Simulation summary

gaseous AlCl2(SMe)⁻, doublet, anion of: dichloro(methanethiolato)aluminium by ωB97X-D3(BJ) → Hirshfeld spin population on the methanethiolato ligand 0.12
gaseous SbCl2(SMe)⁺, doublet, cation of: dichloro(methanethiolato)antimony by ωB97X-D3(BJ) → Hirshfeld spin population on the methanethiolato ligand 0.95